Calculated properties

a single F adatom on Au(100); r2SCAN+rVV10; distance to the nearest Au atom (at the easiest hop's saddle) 2.22 Å; height above the clean surface's outermost atom (at the easiest hop's saddle) 1.33 Å; Bader charge (at the easiest hop's saddle) -0.67 e; magnitude of its Hirshfeld spin moment (at the easiest hop's saddle) 0.00 μB